DFT results

[r2SCAN+U and HSE06] monoclinic F6Mn2Sr in No. 12: electronic permittivity = 2.06, ionic permittivity = 5.61, refractive index = 1.44, birefringence = 0.018, reflectance below the gap = 0.032, electronic polarisability = 8.90 Å³ per formula unit